First-principles data

At the r²SCAN+rVV10 level, an O atom (bonded to O and Ga of the surface; accepting an H bond from O) of reacted atomic O (turned into HO2 (with OH from the slab, on Ga)) on OH-terminated β-Ga2O3(010) with 5.8 terminal and 5.8 bridging hydroxyls per nm² (surface coverage 0.73 nm⁻²) (remark: other products may be lower) shows an adsorbate–surface O–O bond length of 1.46 Å, an oxygen–gallium bond distance to the surface of 1.88 Å, a hydrogen-bond distance to the H of the donor O–H group of 1.98 Å and a perpendicular height above the outermost heavy atom of the adsorbate-free substrate of -0.3 Å.